First-principles data

amorphous InGaZnO4 (cooled at 270 K/ps), O atom (bonded to 1 In and 2 Ga; 3.91 Å from the defect) at an O vacancy holding one H (charge +1; as H on metal; the missing O was bonded to 2 In and 1 Ga; nearest metals Ga at 1.9 Å, In at 2.1 Å, In at 2.5 Å, Ga at 3.5 Å and In at 3.5 Å)
functional: r2SCAN
remark: such values missed their lab check; a learned potential made the glass
oxygen-17 quadrupolar coupling C_Q: 4.29 MHz
EFG asymmetry parameter η: 0.50